We ran r²SCAN molecular dynamics on one impact of a neutral 25 eV Ar atom on Si(100)-(2×1), with one H on each dimer atom (incident along the normal, on a line that passes 1.92 Å from Si 1.2 Å below the top and 0.14 Å from Si 2.5 Å below the top, slab at 0 K) (remark: the slab is thin for this impact; one trajectory, not a mean) and found that its kinetic energy of all atoms neither sputtered nor reflected at the end of the run (552 fs) is 2.88 eV, its potential energy change at the end of the simulation (552 fs) is 10.51 eV and its energy dissipated by the damping representing the surrounding solid by the end of the 552 fs run is 11.35 eV.
When one impact of a neutral 8 eV He atom on clean W(100) (incident along the normal, on a line that passes 1.18 Å from W at the top and 1.79 Å from W at the top, slab at 0 K) is calculated with r²SCAN molecular dynamics (remark: one trajectory, not a mean), the kinetic energy of all atoms neither sputtered nor reflected at the end of the run (115 fs) is 0.18 eV, the potential energy change at the end of the simulation (115 fs) is 0.37 eV and the energy dissipated by the damping representing the surrounding solid by the end of the 115 fs run is 0.03 eV.
We ran r²SCAN molecular dynamics on one impact of a neutral 6.8 eV Xe atom on clean Pt(111) (incident angle 45° (0° = normal), undeflected path 0.70 Å from one Pt and 1.57 Å from a second, both in the topmost layer, sample at 0 K) (remark: one trajectory, not a mean) and found that its kinetic energy of all atoms neither sputtered nor reflected at the end of the run (378 fs) is 1.81 eV, its potential energy change at the end of the simulation (378 fs) is 1.05 eV and its energy dissipated by the damping representing the surrounding solid by the end of the 378 fs run is 0.63 eV.